Simulation summary

1. Ta6GeSi (space group Pm-3), As substituting for Si, 1 in 4: MACE-MPA-0 (machine-learned potential) substitution energy 0.5 eV
2. MgO(110) surface, 9.0 Å film: LDA (VWN) theoretical bandgap 2.0 eV; vs measured: bulk MgO (Fm-3m): band gap 7.8 eV (direct)